Simulation summary

Compound, Space group, Case, Functional, Remark, ΔE_sub [eV]
Sr3Nb4O12, Im-3, "W substituting for Nb, 1 in 8", PET-MAD-S 1.6 (machine-learned potential), doubtful, 2.27
Mo3NbTi2N6, R3, "W_Ti (site 1 of 2), 1-in-8 replacement", r2SCAN+SOC, doubtful, 2.89
PtPdAl, Pnma, "Si substituting for Al, 1 in 8", r2SCAN meta-GGA, -, 0.78
hexagonal WSi2, P6222, "Ti_Si, 1-in-18 replacement", SevenNet-l3i5+D3(BJ) (machine-learned potential), -, -0.77
WTaGeSi3, P4mm, "Zr_W, 1-in-4 replacement", DFT (PBEsol), -, -0.41
NiCa6Sb2, P-62m, "As_Sb, 1-in-12 replacement", SOGGA, doubtful: it includes the strain energy of another functional's geometry, -0.12
Y2MnSe4, I41/amd, "Fe substituting for Mn, 1 in 4", mBEEF, doubtful: it includes the strain energy of another functional's geometry, 1.43
TiNi3Si8, C2/m, "As substituting for Si (site 2 of 4), 1 in 24", HSE06 hybrid DFT, -, 0.83